Calculated properties

When the GaAs/GaP heterojunction, pseudomorphic on In0.344Ga0.656P(001) is calculated with HSE06+SOC, the electron barrier from the first layer into the second is 0.00131 eV, the hole barrier from the first layer into the second is 0.406 eV, the theoretical first layer's gap is 1.37 eV and the theoretical second layer's gap is 1.78 eV.